Calculated properties

formula  case  method  remark  isotropic ¹⁷O HFCC [MHz]  oxygen-17 anisotropic hyperfine constant b, defined by A∥ = a + 2b [MHz]  eQV_zz/h at the ¹⁷O nucleus [MHz]  atomic spin population (Voronoi partitioning) [electrons]
low quartz (silica)  complex of a substitutional magnesium impurity at the silicon site and an oxygen-site vacancy (Mg_Si–V_O), charge +1, spin 1/2, about C1 symmetry, nucleus: O with 2 Si at 1.59 to 1.61 Å, 2.56 Å from the atom with the most spin  PBEsol on HSE06 geometries  HSE06, which gave the structure, may spread the hole too far  -3.27  -7.78  -4.57  0.045